Simulation summary

crystal	space group	functional	polarization-dependent reflectance difference (532 nm) [points]
Li3Ge	No. 193	r2SCAN	30